Simulation summary

Compound	Space group	Theory	Result
monoclinic Ir2 Pd3 Ti4	C2/m, no. 12	r2SCAN	elastic modulus c11 275 GPa; elastic modulus c12 185 GPa; elastic modulus c13 143 GPa; elastic modulus c22 231 GPa; elastic modulus c23 162 GPa; elastic modulus c33 267 GPa
tetragonal Cr2 Ga1 Pt9	P4/mmm, no. 123	r2SCAN	elastic modulus c11 330 GPa; elastic modulus c12 193 GPa; elastic modulus c13 192 GPa; elastic modulus c33 330 GPa; elastic modulus c44 96.1 GPa; elastic modulus c66 101 GPa
Ba3P14	P21/c	r2SCAN	elastic modulus c46 2.6 GPa
monoclinic Au3 Ba7 Ir1	Cm, no. 8	r2SCAN	elastic modulus c46 0.1 GPa
hexagonal Ni1 Zn3	P6_3/mmc, no. 194	r2SCAN	elastic modulus c11 192 GPa; elastic modulus c12 114 GPa; elastic modulus c13 87.3 GPa; elastic modulus c33 243 GPa; elastic modulus c44 51.8 GPa
face-centered cubic potassium	-	r2SCAN	elastic modulus c11 3.8 GPa; elastic modulus c12 3.3 GPa; elastic modulus c44 2.7 GPa
orthorhombic Bi5 La2 Sn1	Cmmm, no. 65	r2SCAN+rVV10	elastic modulus c11 64.4 GPa; elastic modulus c12 55.9 GPa; elastic modulus c13 53.3 GPa; elastic modulus c22 69.2 GPa; elastic modulus c23 53.2 GPa; elastic modulus c33 66.7 GPa
Sr2Pt2Ag	Immm	r2SCAN	elastic modulus c11 127 GPa; elastic modulus c12 80.7 GPa; elastic modulus c13 41.2 GPa; elastic modulus c22 110 GPa; elastic modulus c23 45.6 GPa; elastic modulus c33 110 GPa
triclinic scandium zirconate	P-1, no. 2	r2SCAN	elastic modulus c24 -8.9 GPa; elastic modulus c25 -13.2 GPa; elastic modulus c26 27.5 GPa; elastic modulus c34 20.3 GPa; elastic modulus c35 1.8 GPa; elastic modulus c36 -21.3 GPa
triclinic C12H18Cl2N2O2	P-1, no. 2	r2SCAN+rVV10	elastic modulus c24 0.0 GPa; elastic modulus c25 0.6 GPa; elastic modulus c26 -1.7 GPa; elastic modulus c34 -3.5 GPa; elastic modulus c35 3.5 GPa; elastic modulus c36 -5.3 GPa
orthorhombic Er1 Mn2 O5	Pbam, no. 55	r2SCAN+U	elastic modulus c11 211 GPa; elastic modulus c12 114 GPa; elastic modulus c13 124 GPa; elastic modulus c22 376 GPa; elastic modulus c23 124 GPa; elastic modulus c33 382 GPa
orthorhombic Ge1 La2 Si1	Amm2, no. 38	r2SCAN	elastic modulus c44 43.8 GPa; elastic modulus c55 44.8 GPa; elastic modulus c66 63.6 GPa